Q: What does BEEF-vdW give for a (11-20)-oriented surface of Ti2N (dititanium nitride) in P-31m (10.2 Å film) (remark: doubtful: it includes the strain energy of another functional's geometry)?
A: The surface energy σ is 2.54 J/m2.

Q: What does LDA give for the (11-20) surface of AgAl7 in R-3m (7.2 Å film)?
A: The workfunction is 4.13 eV.

Q: What does r²SCAN give for the Y5PtAu4(110) surface in P4/mmm (10.0 Å film)?
A: The workfunction is 3.30 eV.

Task: estimate the r²SCAN result for Hf3ZrO8 in C2/m.
Answer: calculated largest gap near EF 4.315 eV and calculated HOMO-LUMO gap 4.315 eV

Task: estimate the PBEsol result for a (001)-oriented slab of MnBiSe2Br (about 13 Å thick, with Sb for the outermost Bi).
Answer: average nearest-neighbor distance 2.611 Å, thickness excluding van der Waals radii 11.05 Å and nearest-neighbour separation between a substitutional atom and the host film 2.530 Å

Q: What does PBEsol give for a (10-11)-oriented slab of LaZn2As2 (about 10 Å thick (on the ordered crystal's own axes))?
A: The mean density of states in a window of roughly ±0.2 eV centred on EF is 0.418 states/eV per atom.

Q: What does r²SCAN give for LiO3 in Imm2?
A: The calculated band-gap energy is 0.00 eV.

Q: What does r²SCAN give for a copper substitutional on nickel (Cu(Ni)) in La5Ni2Al in Fmmm (1 in 8)?
A: The substitutional energy is 0.19 eV.

Task: estimate the GFN1-xTB (tight binding) result for Bi2Te2Se in C2/m.
Answer: mean atomic volume 28.4 Å³ per atom

Q: What does HSEsol give for a neutral interstitial xenon atom (Xe(i)) in LiZnCl3 in C2/m (30-atom cell)?
A: The calculated largest gap near EF is 5.164 eV and the calculated HOMO-LUMO gap is 5.164 eV.

Task: estimate the r²SCAN result for Pb4SnS3Se2 in Imm2.
Answer: calculated largest gap near EF 0.379 eV and calculated HOMO-LUMO gap 0.379 eV

Task: estimate the PBEsol result for a silver substitutional on copper (Ag(Cu)) (7-fold site) in SrCu3Ge2 in P6_3/mmc (1 in 18).
Answer: mean density of states in a window of roughly ±0.4 eV centred on EF 0.383 states/eV per atom

Task: estimate the r2SCAN-L result for a neutral Si vacancy in YPd5Si in P4/mmm (28-atom cell).
Answer: mean density of states in a window of roughly ±0.4 eV centred on EF 0.396 states/eV per atom

Q: What does MACE-MPA-0 (machine-learned potential) give for the (100) surface of Cd5STe4 in I-4m2 (4.5 Å film)?
A: The surface energy σ is 0.15 J/m2.

Q: What does r²SCAN give for a rhenium substitutional on calcium (Re(Ca)) in CaGe2O5 in P-1 (1 in 4)?
A: The substitutional energy is 9.69 eV.

Q: What does HSE06 give for the CsTlTeSe2(010) surface in C2/m (8.1 Å film)?
A: The CBM depth below vacuum is 3.50 eV.